{"compound": "Ta at the (10-11)[1-210] symmetric tilt grain boundary in hcp Ru", "system": "one solute atom per 0.66 nm²", "method": "DFT (PBEsol)", "remark": "the same calculation in r2SCAN missed its lab check", "segregation energy from a substitutional site in bulk Ru (negative if bound) (most stable site) [eV]": -0.40}